Calculations on a nanosheet of In1 Sb1 Se1 Te2 (space group R3m, #160) (layer count 1) with HSE03 (remark: doubtful) yield an electron affinity of 4.75 eV.
Calculations on a (0001)-oriented lonsdaleite germanium surface (10.0-Å-thick slab passivated with hydrogen) with rSCAN yield an electron affinity of 4.23 eV.
With HSE06@PBE, we obtain for a (001)-oriented K2NiF4-type barium orthostannate surface (d<sub>slab</sub> = 19.8 Å) an electron affinity of 0.90 eV.
With r²SCAN, we obtain for a (010)-oriented Ge1 N4 Si1 Sn1 surface (space group P2<sub>1</sub>/m, #11) (d<sub>slab</sub> = 4.7 Å) an electron affinity of 5.64 eV.
With PW91, we obtain for a (0001)-oriented alpha-quartz silicon dioxide surface (space group P3<sub>2</sub>21, #154) (d<sub>slab</sub> = 5.4 Å) an electron affinity of 4.34 eV. When SiO2 (amorphous) is measured, the electron affinity is 0.9 eV (300 K, approximate).
Calculations on a (110)-oriented Pb2 Se2 Sn1 Te1 surface (space group I4/mmm, #139) (d<sub>slab</sub> = 12.2 Å) with r²SCAN yield an electron affinity of 3.42 eV.
With r2SCAN+D3(BJ), we obtain for a sheet of Ga2TeSe (space group Cm) (4 layers) (remark: doubtful) an electron affinity of 4.70 eV.
With r²SCAN, we obtain for a nanosheet of 3R-MoSSe (layer count 1) (remark: doubtful) an electron affinity of 3.67 eV.